DFT results

At the DFT (r2SCAN) level, Ba7 O32 Ru8 [P-4, no. 81] shows a rigidity modulus of 16 GPa and a tensile modulus of 43 GPa.

According to G0W0 with spin-orbit coupling, Hg1 Mo1 Te2 [P6_3/mmc, no. 194] has a calculated band gap of 0.97 eV.

According to r²SCAN+U+rVV10, Cs1 Mo1 O7 Re1 [Cc, no. 9] has a calculated density of 5.52 g cm⁻³ and an E_hull (compound itself excluded from the hull) of 45 meV atom⁻¹.

According to DFT (r2SCAN), Cs1 Pt5 Sn1 Te2 [Pmma, no. 51] has a rigidity modulus of 23 GPa and a tensile modulus of 60 GPa.

According to hybrid DFT (HSE06), Mn5 O15 Ta4 [P3c1, no. 158] has a calculated band gap of 3.86 eV.

According to DFT (r2SCAN), Pd6Te [R-3m] has a magnetization M of 0.00 μB per atom.

At the DFT (r2SCAN) level, a (112) slab of Al1 Au2 In1 Th1 [P4/nmm, no. 129] shows an adsorption energy of intact NH3 (r²SCAN) of -1.18 eV.

According to r²SCAN+rVV10, Ag1 Mg3 O12 P2 Pd1 V1 [C2/c, no. 15] has a calculated density of 4.39 g cm⁻³, an E_hull (compound itself excluded from the hull) of 13 meV atom⁻¹ and a cohesion energy of 5.37 eV per atom.